First-principles data

DFT (r2SCAN) predicts that a Ga atom (bonded to 4 O; 3.56 Å from the defect) at interstitial H (charge +1; as a hydroxyl; nearest metals Ga at 2.3 Å, Zn at 2.5 Å, Zn at 2.6 Å, Ga at 2.6 Å and Zn at 2.8 Å) in amorphous InGaZnO4 (cooled at 270 K/ps) (remark: such values missed their lab check; a learned potential made the glass; includes a lasting rearrangement of the glass) has a ⁷¹Ga NMR quadrupolar coupling parameter C_Q of 19.4 MHz and an asymmetry ηQ of the quadrupole coupling tensor of 0.58.